Computed values

## bare TiN(100), reaction Ru(cymene)(chd) → Ru(chd)* + cymene* (Ru(cymene)(chd) = (1,3-cyclohexadiene)(p-cymene)ruthenium) at a full inhibitor layer of butanethiol (bound by BuSH → C4H9S* + ½ H2; 5.6 per nm²), less one molecule per cell,, 1.78 nm² cell, gas at 10 Pa
transition-state theory on rev-vdW-DF2//r2SCAN+rVV10 results
remark: not checked against measurements; a surface atom is drawn up, over an unknown barrier; from a constrained structure, not a true saddle; its electronic state is in doubt; the final products' energy is unknown; the reference layer relaxed to a lower form; with estimated vibrations
log10 of the net rate per site in s⁻¹, ignoring competing reactions (150 °C): -80.4
log10 of the net rate per site in s⁻¹, ignoring competing reactions (250 °C): -65.5
log10 of the net rate per site in s⁻¹, ignoring competing reactions (350 °C): -55.4

## non-crystalline HfO₂ with an areal fluorine density of 6.7 atoms nm⁻², reaction [C4H9S]* + MoO2Cl2 → Cl* + [C4H9S]MoO2Cl at a full inhibitor layer of butanethiol (bound by BuSH + F* → C4H9S* + HF; 4.2 per nm²), A = 1.19 nm² per cell
r2SCAN+rVV10 results
remark: not checked against measurements; one patch of a glass that a learned potential made; the slab has a lower form
reaction energy (from the separated reactants to the adsorbed products): -0.85 eV
reaction energy (from the separated reactants to the separated products): 0.29 eV